{"formula": "In2Sc5TiAg4", "sg": "I4/mmm", "xc": "DFT-PBEsol", "ΔEf [eV/atom]": -0.29}
{"formula": "Ti2ZrS3Se3", "sg": "P3m1", "xc": "optB88-vdW", "ΔEf [eV/atom]": -1.44}
{"formula": "MnFeGa2", "sg": "Fm-3m", "xc": "PET-OMat-S (machine-learned potential)", "ΔEf [eV/atom]": -0.06}
{"formula": "CdZn3SeS2Te", "sg": "Cm", "xc": "DFT-PBEsol", "ΔEf [eV/atom]": -0.62}
{"formula": "Cd6Si2N", "sg": "Fm-3m", "xc": "DFT-PBEsol", "ΔEf [eV/atom]": 0.42}
{"formula": "SnPtMgLi", "sg": "F-43m", "xc": "DFT-PBEsol", "ΔEf [eV/atom]": -0.69}
{"formula": "Mg2SiSn", "sg": "I4/mmm", "xc": "DFT-HSE06", "ΔEf [eV/atom]": 0.07}
{"formula": "PtPdSr2O6", "sg": "P312", "xc": "rMS-RPBEl", "ΔEf [eV/atom]": -1.42}
{"formula": "InScO2", "sg": "R-3m", "xc": "DFT-r2SCAN", "ΔEf [eV/atom]": -1.87}
{"formula": "In3Ga5As8", "sg": "R3m", "xc": "DFT-PBEsol", "ΔEf [eV/atom]": -0.24}
{"formula": "AgScSe2", "sg": "P-3m1", "xc": "DFT-HSE06", "remark": "doubtful: it includes the strain energy of another functional's geometry", "ΔEf [eV/atom]": -1.30}
{"formula": "Ti2PbBaO6", "sg": "P4mm", "xc": "DFT-PBEsol", "ΔEf [eV/atom]": -2.80}
{"formula": "Cd5CaAs4", "sg": "P-3m1", "xc": "DFT-HSE06", "remark": "doubtful: it includes the strain energy of another functional's geometry", "ΔEf [eV/atom]": -0.41}
{"formula": "RhCsSe2", "sg": "R-3m", "xc": "PET-OMat-S (machine-learned potential)", "ΔEf [eV/atom]": -0.66}
{"formula": "NbMo2Pt", "sg": "P4/mmm", "xc": "DFT-HSE06", "remark": "doubtful: it includes the strain energy of another functional's geometry", "ΔEf [eV/atom]": -0.15}
{"formula": "CdCsP", "sg": "P-6m2", "xc": "DFT-PBEsol", "ΔEf [eV/atom]": -0.34}
{"formula": "KNaCdS2", "sg": "I-4m2", "xc": "DFT (LDA)", "remark": "doubtful: it includes the strain energy of another functional's geometry", "ΔEf [eV/atom]": -0.96}
{"formula": "Pb3GeSi6", "sg": "R3m", "xc": "DFT-PBEsol", "ΔEf [eV/atom]": 0.35}
{"formula": "Al2PtTi", "sg": "Fm-3m", "xc": "r2SCAN+D3(BJ)-ATM", "ΔEf [eV/atom]": -0.74}
{"formula": "GeSi3C3Sn", "sg": "Amm2", "xc": "SCAN", "remark": "doubtful: it includes the strain energy of another functional's geometry", "ΔEf [eV/atom]": 0.24}
{"formula": "Ga5N2As3", "sg": "I-4m2", "xc": "DFT-HSE06", "ΔEf [eV/atom]": -0.23}
{"formula": "Zn2Ag2Ca3P4", "sg": "P-3m1", "xc": "DFT-PBEsol", "ΔEf [eV/atom]": -0.73}
{"formula": "ZnAu2GeS4", "sg": "I-4", "xc": "OFR2", "ΔEf [eV/atom]": -0.28}
{"formula": "SnCuAu", "sg": "Imm2", "xc": "r2SCAN+SOC", "ΔEf [eV/atom]": -0.01}